Simulation summary

Calculations on MgCd2ZnO4 in Pm (+1% uniaxial strain along [001]) with HSE06@PBE yield a theoretical smallest direct gap of 2.000 eV.
Calculations on MgCdZn4O6 in Cm (-1.6% uniaxial strain along [010]) with GGA-PBE yield a volume of 13 Å³/atom.
Calculations on Cd2OS in P3m1, No. 156 with GGA-PBEsol yield a density of 5.588 g/cm³, a mean distance to the nearest neighbour of 2.281 Å, a lattice constant a of 3.846 Å, a lattice constant c of 6.329 Å and a mean distance from the Cd site to its 4 nearest neighbours of 2.371 Å.
With GGA-PBE, we obtain for silicon(IV) oxide in Cc, No. 9 (+3% uniaxial strain along [010]) (remark: doubtful) a hole mass (harmonic mean over directions) of 2.041 m_e.